Calculated properties

- WMoSe₄, two-dimensional structure, isotropic in-plane strain of +1%: DFT-PBE mean distance to the nearest neighbour 2.549 Å, height between the outermost atoms 3.325 Å, shortest distance from Se to its first shell of neighbours 2.547 Å, longest distance from Se to its first shell of neighbours 2.555 Å
- CaGaSiH in P3m1: DFT-PBE (remark: doubtful) mean distance to the nearest neighbour 2.111 Å
- lead selenite (PbSeO₃), two-dimensional structure, isotropic in-plane strain of +1.5%: DFT-PBEsol mean distance to the nearest neighbour 1.831 Å, height between the outermost atoms 2.496 Å, shortest distance from Pb to its first shell of neighbours 2.314 Å, longest distance from Pb to its first shell of neighbours 2.633 Å
- Co₅Pt₂Cu in P3m1, +1.5% (0001) biaxial strain, out-of-plane dimension fixed: DFT-PBEsol mean distance to the nearest neighbour 2.512 Å, shortest distance from Co to its first shell of neighbours 2.410 Å, longest distance from Co to its first shell of neighbours 2.649 Å
- Zn₄S₃Se in P3m1, strained +3.6% in shear between [0001] and [11̄00]: DFT-PBE mean distance to the nearest neighbour 2.368 Å, shortest distance from Zn to its first shell of neighbours 2.350 Å, longest distance from Zn to its first shell of neighbours 2.477 Å
- TiGe in P63/mmc, on the lattice of SnGe: DFT-PBE mean distance to the nearest neighbour 2.930 Å, mean distance from the Ti site to its 6 nearest neighbours 2.930 Å
- MgB₂CGe in Pmn2₁, keeping the CdB₂CGe lattice: DFT-PBEsol mean distance to the nearest neighbour 1.976 Å, mean distance from the Mg site to its 9 nearest neighbours 2.530 Å
- Cu₅Sn₃ in P6̄m2, keeping the Cu₅Co₃ lattice: DFT-PBE mean distance to the nearest neighbour 2.324 Å, mean distance from the Sn site to its first shell of neighbours 2.576 Å
- TaNbO5 in Pmm2, +3.38% shear strain between [100] and [001]: DFT-r2SCAN mean distance to the nearest neighbour 1.878 Å, shortest distance from Ta to its first shell of neighbours 1.848 Å, longest distance from Ta to its first shell of neighbours 2.197 Å
- CeZrNi₄ in F4̄3m, -3% (001) biaxial strain, out-of-plane dimension fixed: DFT-PBEsol mean distance to the nearest neighbour 2.528 Å, shortest distance from Zr to its first shell of neighbours 2.812 Å, longest distance from Zr to its first shell of neighbours 2.959 Å
- Sn₄SeSTe₂ in P2/m, keeping the Pb₄SeSTe₂ lattice: DFT-PBEsol mean distance to the nearest neighbour 3.055 Å, mean distance from the Sn site to its 6 nearest neighbours 3.113 Å
- Ga₄TeSe₂S in P3m1: PBE+D3(BJ) mean distance to the nearest neighbour 2.467 Å, lattice constant a 3.812 Å, lattice constant c 15.84 Å, mean distance from the Ga site to its 4 nearest neighbours 2.485 Å
- VNbSe4 in P-6m2, +1.6% biaxial strain in the (0001) plane, other dimensions held: PBE+D3(BJ) mean distance to the nearest neighbour 2.555 Å, shortest distance from Nb to its first shell of neighbours 2.593 Å, longest distance from Nb to its first shell of neighbours 2.593 Å
- niobium-tin (Nb₃Sn) in Pm3̄m, strained +3.6% in shear between [001] and [110]: DFT-PBEsol mean distance to the nearest neighbour 2.913 Å, shortest distance from Sn to its first shell of neighbours 2.913 Å, longest distance from Sn to its first shell of neighbours 2.988 Å
- ScInN₂ in P4/mmm, +1% [110] uniaxial strain, lateral dimensions fixed: DFT-r2SCAN mean distance to the nearest neighbour 2.290 Å, shortest distance from Sc to its first shell of neighbours 2.290 Å, longest distance from Sc to its first shell of neighbours 2.313 Å
- InGe₂SbS₅, two-dimensional structure, isotropic in-plane strain of +1.2%: DFT-r2SCAN mean distance to the nearest neighbour 2.659 Å, height between the outermost atoms 12.31 Å, shortest distance from S to its first shell of neighbours 2.534 Å, longest distance from S to its first shell of neighbours 2.903 Å
- B2 NiMn in Pm3̄m, strained +4.5% in shear between [001] and [110]: DFT-PBEsol mean distance to the nearest neighbour 2.431 Å, shortest distance from Ni to its first shell of neighbours 2.431 Å, longest distance from Ni to its first shell of neighbours 2.537 Å
- CoAg in R3̄m, +2.25% [0001] uniaxial strain, lateral dimensions fixed: DFT-PBEsol mean distance to the nearest neighbour 2.670 Å, shortest distance from Ag to its first shell of neighbours 2.670 Å, longest distance from Ag to its first shell of neighbours 2.744 Å
- Ga₂NP in R3m, -2.4% [0001] uniaxial strain, lateral dimensions fixed: DFT-PBEsol mean distance to the nearest neighbour 2.047 Å, shortest distance from N to its first shell of neighbours 1.931 Å, longest distance from N to its first shell of neighbours 2.090 Å
- Sr2CdTeO6 in C2/m, on the lattice of Sr2MgTeO6: DFT-PBEsol mean distance to the nearest neighbour 2.019 Å, mean distance from the Cd site to its 6 nearest neighbours 2.160 Å
- zinc metasilicate (ZnSiO₃) in R32, -3% [0001] uniaxial strain, lateral dimensions fixed: DFT-PBEsol mean distance to the nearest neighbour 1.823 Å, shortest distance from Si to its first shell of neighbours 1.775 Å, longest distance from Si to its first shell of neighbours 1.828 Å
- CdTiCl₆, two-dimensional structure, isotropic in-plane strain of +1.6%: DFT-PBEsol mean distance to the nearest neighbour 2.381 Å, height between the outermost atoms 2.764 Å, shortest distance from Cd to its first shell of neighbours 2.614 Å, longest distance from Cd to its first shell of neighbours 2.614 Å
- CdZn₃S₂Se₂ in P3m1, -3.6% (0001) biaxial strain, out-of-plane dimension fixed: DFT-PBE mean distance to the nearest neighbour 2.388 Å, shortest distance from Cd to its first shell of neighbours 2.500 Å, longest distance from Cd to its first shell of neighbours 2.569 Å
- Co3Cu4 in R-3m, +3% biaxial strain in the (0001) plane, other dimensions held: DFT-PBEsol mean distance to the nearest neighbour 2.534 Å, shortest distance from Co to its first shell of neighbours 2.532 Å, longest distance from Co to its first shell of neighbours 2.541 Å
- layered perovskite Sr2MoO4 in I4/mmm, on the lattice of Sr2SnO4: DFT-PBEsol mean distance to the nearest neighbour 2.147 Å, mean distance from the Mo site to its 6 nearest neighbours 2.034 Å
- tin monosulfide (SnS) in Fm3̄m, keeping the GeS lattice: DFT-PBEsol mean distance to the nearest neighbour 2.669 Å, mean distance from the Sn site to its 6 nearest neighbours 2.669 Å
- shandite Co₃In₂S₂, strained +1.5% in shear between [0001] and [112̄0]: DFT-PBEsol mean distance to the nearest neighbour 2.281 Å, shortest distance from In to its first shell of neighbours 2.620 Å, longest distance from In to its first shell of neighbours 2.711 Å
- Sn₂SSe in Amm2, -3% (001) biaxial strain, out-of-plane dimension fixed: rev-vdW-DF2 mean distance to the nearest neighbour 2.692 Å, shortest distance from Sn to its first shell of neighbours 2.627 Å, longest distance from Sn to its first shell of neighbours 2.897 Å
- B4 magnesium oxide, +3% (112̄0) biaxial strain, out-of-plane dimension fixed: DFT-PBEsol mean distance to the nearest neighbour 2.011 Å, shortest distance from Mg to its first shell of neighbours 2.011 Å, longest distance from Mg to its first shell of neighbours 2.024 Å
- FeB-type titanium monosilicide in Pnma, +2% [010] uniaxial strain, lateral dimensions fixed: DFT (LDA) mean distance to the nearest neighbour 2.468 Å, shortest distance from Si to its first shell of neighbours 2.402 Å, longest distance from Si to its first shell of neighbours 2.722 Å
- AgYS₂ in R3̄m, keeping the KYS₂ lattice: DFT-PBE mean distance to the nearest neighbour 2.897 Å, mean distance from the Ag site to its 6 nearest neighbours 3.149 Å
- TlAg₂I₃ in Cmcm, keeping the CsAg₂I₃ lattice: DFT-PBEsol mean distance to the nearest neighbour 2.921 Å, mean distance from the Tl site to its 8 nearest neighbours 3.800 Å